According to GGA-PBEsol, ordered AlP0.25As0.75 [Amm2] (remark: without LO-TO splitting) has a highest Γ-point phonon frequency of 400 cm^-1.
At the GGA-PBE level, Au5Sr [P6/mmm] (-1.5% uniaxial strain along [0001]) (remark: without LO-TO splitting) shows a highest Γ-point phonon frequency of 162 cm^-1.